{"compound": "orthorhombic CuTa₂O₆", "space_group": "Pmmm, No. 47", "method": "r2SCAN shifted to the HSE06 gap", "static index of refraction (electronic only)": 2.14, "high-frequency relative permittivity": 4.58, "real part of the complex refractive index at 589 nm": 2.20, "optical birefringence (λ → ∞)": 0.104, "birefringence at 589 nm": 0.116, "V_d": 27}
{"compound": "monoclinic Y₄CoSe₃", "space_group": "P2/c, No. 13", "method": "r2SCAN shifted to the HSE06 gap", "static index of refraction (electronic only)": 4.02, "high-frequency relative permittivity": 16.1, "real part of the complex refractive index at 589 nm": 3.08, "optical birefringence (λ → ∞)": 0.339, "birefringence at 589 nm": 0.833, "direct absorption onset at α = 1 μm⁻¹ [eV]": 0.64}
{"compound": "triclinic Ba₂ScPuO₆", "space_group": "P-1, No. 2", "method": "r2SCAN shifted to the HSE06 gap", "static index of refraction (electronic only)": 2.06, "high-frequency relative permittivity": 4.26, "real part of the complex refractive index at 589 nm": 2.11, "optical birefringence (λ → ∞)": 0.003, "birefringence at 589 nm": 0.005, "V_d": 29}
{"compound": "tetragonal NH₄AlF₄", "space_group": "P4₂/mbc, No. 135", "method": "r2SCAN+rVV10 shifted to the HSE06 gap", "static index of refraction (electronic only)": 1.42, "high-frequency relative permittivity": 2.01, "real part of the complex refractive index at 589 nm": 1.42, "optical birefringence (λ → ∞)": 0.011, "birefringence at 589 nm": 0.012, "V_d": 130, "observed": "NH4AlF4 (phase not stated): refractive index = 1.4 (at 589 nm)"}
{"compound": "cubic Sr₈ON₄", "space_group": "F-43m, No. 216", "method": "r2SCAN+rVV10 shifted to the HSE06 gap", "static index of refraction (electronic only)": 2.97, "high-frequency relative permittivity": 8.82, "real part of the complex refractive index at 589 nm": 2.60, "direct absorption onset at α = 1 μm⁻¹ [eV]": 1.03, "calculated absorption edge offset above E_g [eV]": 0.18, "direct absorption onset at α = 10 μm⁻¹ [eV]": 1.08}
{"compound": "Li4MnV3(PO4)4", "space_group": "Pm", "method": "r2SCAN+U shifted to the HSE06 gap", "static index of refraction (electronic only)": 1.70, "high-frequency relative permittivity": 2.90, "real part of the complex refractive index at 589 nm": 1.72, "optical birefringence (λ → ∞)": 0.025, "birefringence at 589 nm": 0.026, "V_d": 59}
{"compound": "rhombohedral Na₆InF₁₂", "space_group": "R-3, No. 148", "method": "r2SCAN shifted to the HSE06 gap", "static index of refraction (electronic only)": 1.44, "high-frequency relative permittivity": 2.07, "real part of the complex refractive index at 589 nm": 1.47, "optical birefringence (λ → ∞)": 0.033, "birefringence at 589 nm": 0.035, "V_d": 16}
{"compound": "Tl2YPuO6", "space_group": "Fm-3m", "method": "r2SCAN shifted to the HSE06 gap", "static index of refraction (electronic only)": 2.47, "high-frequency relative permittivity": 6.10, "real part of the complex refractive index at 589 nm": 2.74, "direct absorption onset at α = 1 μm⁻¹ [eV]": 1.95, "calculated absorption edge offset above E_g [eV]": 0.24, "direct absorption onset at α = 10 μm⁻¹ [eV]": 2.84}
{"compound": "tetragonal Rb₂NaNiF₆", "space_group": "I4/mmm, No. 139", "method": "r2SCAN+U shifted to the HSE06 gap", "static index of refraction (electronic only)": 1.53, "high-frequency relative permittivity": 2.35, "real part of the complex refractive index at 589 nm": 1.55, "optical birefringence (λ → ∞)": 0.054, "birefringence at 589 nm": 0.060, "V_d": 27}
{"compound": "C16H14ClNO4", "space_group": "P-1", "method": "r2SCAN+rVV10 shifted to the HSE06 gap", "static index of refraction (electronic only)": 1.79, "high-frequency relative permittivity": 3.20, "real part of the complex refractive index at 589 nm": 1.86, "optical birefringence (λ → ∞)": 0.345, "birefringence at 589 nm": 0.434, "V_d": 11}
{"compound": "triclinic C₃₀H₂₆N₁₂S₂", "space_group": "P-1, No. 2", "method": "r2SCAN+rVV10 shifted to the HSE06 gap", "static index of refraction (electronic only)": 1.96, "high-frequency relative permittivity": 3.84, "real part of the complex refractive index at 589 nm": 1.98, "optical birefringence (λ → ∞)": 0.572, "birefringence at 589 nm": 0.725, "direct absorption onset at α = 1 μm⁻¹ [eV]": 1.17}
{"compound": "CsPaOS2", "space_group": "P21/m", "method": "r2SCAN+rVV10 shifted to the HSE06 gap", "static index of refraction (electronic only)": 2.07, "high-frequency relative permittivity": 4.30, "real part of the complex refractive index at 589 nm": 2.17, "optical birefringence (λ → ∞)": 0.238, "birefringence at 589 nm": 0.305, "V_d": 14}
{"compound": "cubic K₂GaNpO₆", "space_group": "Fm-3m, No. 225", "method": "r2SCAN shifted to the HSE06 gap", "static index of refraction (electronic only)": 2.18, "high-frequency relative permittivity": 4.77, "real part of the complex refractive index at 589 nm": 2.31, "direct absorption onset at α = 1 μm⁻¹ [eV]": 3.52, "calculated absorption edge offset above E_g [eV]": 0.83, "direct absorption onset at α = 10 μm⁻¹ [eV]": 3.55}
{"compound": "Cu3Mg2SbO6", "space_group": "R-3c", "method": "r2SCAN shifted to the HSE06 gap", "static index of refraction (electronic only)": 2.09, "high-frequency relative permittivity": 4.38, "real part of the complex refractive index at 589 nm": 2.19, "optical birefringence (λ → ∞)": 0.190, "birefringence at 589 nm": 0.250, "direct absorption onset at α = 1 μm⁻¹ [eV]": 3.50}
{"compound": "trigonal ScInIrO₆", "space_group": "P-31c, No. 163", "method": "r2SCAN shifted to the HSE06 gap", "static index of refraction (electronic only)": 2.72, "high-frequency relative permittivity": 7.41, "real part of the complex refractive index at 589 nm": 3.66, "optical birefringence (λ → ∞)": 0.134, "birefringence at 589 nm": 0.949, "direct absorption onset at α = 1 μm⁻¹ [eV]": 1.79}
{"compound": "orthorhombic SrSiN₂", "space_group": "Cmce, No. 64", "method": "r2SCAN shifted to the HSE06 gap", "static index of refraction (electronic only)": 2.07, "high-frequency relative permittivity": 4.28, "real part of the complex refractive index at 589 nm": 2.12, "optical birefringence (λ → ∞)": 0.015, "birefringence at 589 nm": 0.014, "V_d": 31}
{"compound": "Cs3PbGe2Br9", "space_group": "P-3m1", "method": "r2SCAN shifted to the HSE06 gap + spin-orbit coupling", "static index of refraction (electronic only)": 2.50, "high-frequency relative permittivity": 6.26, "real part of the complex refractive index at 589 nm": 2.80, "optical birefringence (λ → ∞)": 0.005, "birefringence at 589 nm": 0.021, "direct absorption onset at α = 1 μm⁻¹ [eV]": 1.00}
{"compound": "La2GeTe", "space_group": "R3m", "method": "r2SCAN shifted to the HSE06 gap + spin-orbit coupling", "static index of refraction (electronic only)": 4.78, "high-frequency relative permittivity": 22.8, "real part of the complex refractive index at 589 nm": 3.52, "optical birefringence (λ → ∞)": 0.724, "birefringence at 589 nm": 0.294, "direct absorption onset at α = 1 μm⁻¹ [eV]": 0.25}
{"compound": "orthorhombic SmCrS₃", "space_group": "Pnma, No. 62", "method": "r2SCAN shifted to the HSE06 gap", "static index of refraction (electronic only)": 3.08, "high-frequency relative permittivity": 9.50, "real part of the complex refractive index at 589 nm": 3.76, "optical birefringence (λ → ∞)": 0.205, "birefringence at 589 nm": 0.489, "direct absorption onset at α = 1 μm⁻¹ [eV]": 1.70}
{"compound": "monoclinic Ba₃Ti₄Nb₄O₂₁", "space_group": "C2/c, No. 15", "method": "r2SCAN shifted to the HSE06 gap", "static index of refraction (electronic only)": 2.23, "high-frequency relative permittivity": 4.96, "real part of the complex refractive index at 589 nm": 2.31, "optical birefringence (λ → ∞)": 0.024, "birefringence at 589 nm": 0.025, "V_d": 20}
{"compound": "monoclinic Na₂MnTi₂Se₆", "space_group": "C2/m, No. 12", "method": "r2SCAN shifted to the HSE06 gap", "static index of refraction (electronic only)": 3.38, "high-frequency relative permittivity": 11.4, "real part of the complex refractive index at 589 nm": 2.80, "optical birefringence (λ → ∞)": 1.172, "birefringence at 589 nm": 0.128, "direct absorption onset at α = 1 μm⁻¹ [eV]": 1.02}
{"compound": "Pm6IrO12", "space_group": "R-3", "method": "r2SCAN shifted to the HSE06 gap", "static index of refraction (electronic only)": 2.23, "high-frequency relative permittivity": 4.95, "real part of the complex refractive index at 589 nm": 2.52, "optical birefringence (λ → ∞)": 0.046, "birefringence at 589 nm": 0.045, "direct absorption onset at α = 1 μm⁻¹ [eV]": 2.23}
{"compound": "rhombohedral Li₃TlCl₆", "space_group": "R3, No. 146", "method": "r2SCAN shifted to the HSE06 gap", "static index of refraction (electronic only)": 1.88, "high-frequency relative permittivity": 3.52, "real part of the complex refractive index at 589 nm": 1.94, "optical birefringence (λ → ∞)": 0.006, "birefringence at 589 nm": 0.004, "V_d": 17}
{"compound": "Ca2AlTaO6", "space_group": "C2/m", "method": "r2SCAN shifted to the HSE06 gap", "static index of refraction (electronic only)": 1.97, "high-frequency relative permittivity": 3.88, "real part of the complex refractive index at 589 nm": 2.00, "optical birefringence (λ → ∞)": 0.018, "birefringence at 589 nm": 0.019, "V_d": 39}
{"compound": "triclinic C₁₀H₁₆Br₂N₂O₂S", "space_group": "P-1, No. 2", "method": "r2SCAN+rVV10 shifted to the HSE06 gap", "static index of refraction (electronic only)": 1.75, "high-frequency relative permittivity": 3.06, "real part of the complex refractive index at 589 nm": 1.78, "optical birefringence (λ → ∞)": 0.104, "birefringence at 589 nm": 0.115, "V_d": 33}
{"compound": "monoclinic CaPtH₃", "space_group": "C2/c, No. 15", "method": "r2SCAN shifted to the HSE06 gap", "static index of refraction (electronic only)": 2.87, "high-frequency relative permittivity": 8.22, "real part of the complex refractive index at 589 nm": 3.48, "optical birefringence (λ → ∞)": 0.171, "birefringence at 589 nm": 0.610, "direct absorption onset at α = 1 μm⁻¹ [eV]": 2.20}
{"compound": "SrCaV(PO4)2", "space_group": "P-1", "method": "r2SCAN+U shifted to the HSE06 gap", "static index of refraction (electronic only)": 1.69, "high-frequency relative permittivity": 2.87, "real part of the complex refractive index at 589 nm": 1.71, "optical birefringence (λ → ∞)": 0.021, "birefringence at 589 nm": 0.023, "V_d": 60}
{"compound": "trigonal Sb₄SiTe₇", "space_group": "P-3m1, No. 164", "method": "r2SCAN+rVV10 shifted to the HSE06 gap", "static index of refraction (electronic only)": 6.61, "high-frequency relative permittivity": 43.7, "real part of the complex refractive index at 589 nm": 4.26, "optical birefringence (λ → ∞)": 0.628, "birefringence at 589 nm": 0.923, "direct absorption onset at α = 1 μm⁻¹ [eV]": 0.53}
{"compound": "monoclinic C₈H₇KO₂S", "space_group": "P2₁/c, No. 14", "method": "r2SCAN+rVV10 shifted to the HSE06 gap", "static index of refraction (electronic only)": 1.78, "high-frequency relative permittivity": 3.17, "real part of the complex refractive index at 589 nm": 1.83, "optical birefringence (λ → ∞)": 0.134, "birefringence at 589 nm": 0.150, "V_d": 22}
{"compound": "cubic BaU₂N₄", "space_group": "Fd-3m, No. 227", "method": "r2SCAN shifted to the HSE06 gap", "static index of refraction (electronic only)": 2.51, "high-frequency relative permittivity": 6.30, "real part of the complex refractive index at 589 nm": 2.68, "direct absorption onset at α = 1 μm⁻¹ [eV]": 2.48, "calculated absorption edge offset above E_g [eV]": 0.16, "direct absorption onset at α = 10 μm⁻¹ [eV]": 2.61}
{"compound": "Cd2(SeO4)(OH)2", "space_group": "C2/c", "method": "r2SCAN shifted to the HSE06 gap", "static index of refraction (electronic only)": 1.75, "high-frequency relative permittivity": 3.08, "real part of the complex refractive index at 589 nm": 1.78, "optical birefringence (λ → ∞)": 0.016, "birefringence at 589 nm": 0.016, "V_d": 40}
{"compound": "CsPO3", "space_group": "Pnma", "method": "r2SCAN shifted to the HSE06 gap", "static index of refraction (electronic only)": 1.54, "high-frequency relative permittivity": 2.38, "real part of the complex refractive index at 589 nm": 1.55, "optical birefringence (λ → ∞)": 0.026, "birefringence at 589 nm": 0.028, "V_d": 75}